Simulation summary

Q: What does r²SCAN give for wurtzite ZnO?
A: The calculated minimum direct energy gap is 1.226 eV.
In experiments on it, the band gap is 3.2 eV (300 K).

Task: estimate the HSE06@PBE result for the (110) surface of zinc-blende GaAs in F-43m (16.3 Å film).
Answer: calculated minimum direct energy gap 1.350 eV
Measurements on bulk GaAs (F-43m) find a band gap of 1.43 eV (bulk).

Task: estimate the LDA result for Mg4CdO5 in Immm.
Answer: calculated minimum direct energy gap 3.000 eV

Q: What does GGA-PBEsol give for the (10-10) surface of wurtzite InSb (15.9 Å thin film)?
A: The calculated minimum direct energy gap is 0.379 eV.
When bulk InSb (zincblende, F-43m) is measured, the band gap is 0.17 eV (300 K).

Task: estimate the GGA-PBE result for a (11-20)-oriented film of GeTe (approximately 13 Å thick).
Answer: calculated minimum direct energy gap 0.759 eV

Q: What does SCAN give for 2H-WTe2?
A: The calculated minimum direct energy gap is 1.069 eV.

Q: What does GGA-PBE give for the (010) surface of ordered Hf0.5Zr0.5O2 in P21/m (7.1 Å thin film)?
A: The calculated minimum direct energy gap is 3.672 eV.

Task: estimate the HSE06@PBE result for a 2D form of ordered Sn0.5Ge0.5S0.5Se0.5 in P21/m (2 layers thick).
Answer: calculated minimum direct energy gap 1.522 eV